Simulation summary

| formula | system | theory | result |
|---|---|---|---|
| gas-phase abstraction Pt(CH3)2(cod) + Cl → Pt(CH2)(CH3)(cod) + HCl | cod: 1,5-cyclooctadiene | ωB97X-D3(BJ) | q_Pt (Hirshfeld, product 1) 0.35 e; length of the new chlorine–hydrogen bond in the second reaction product 1.28 Å; MBO of the newly formed Cl–H bond in product 2 0.99; partial atomic charge of chlorine in the second product (Hirshfeld method) -0.13 e |
| the gas-phase abstraction PtCl2(CO)2 + SiCl3 → PtCl(CO)2 + SiCl4 | - | ωB97X-D3(BJ) | q_Pt (Hirshfeld, product 1) 0.23 e; length of the new silicon–chlorine bond in the second reaction product 2.02 Å; MBO of the newly formed Si–Cl bond in product 2 1.25; partial atomic charge of silicon in the second product (Hirshfeld method) 0.34 e |
| gas-phase abstraction Pt(acac)2 + H → Pt(CH3C(O)CHC(CH2)O)(acac) + H2 | acac: acetylacetonate | ωB97X-D3(BJ) | q_Pt (Hirshfeld, product 1) 0.34 e; r(H-H) for the newly formed bond in product 2 0.76 Å; Mayer bond order between the two newly bonded H atoms of the second product 1.00 |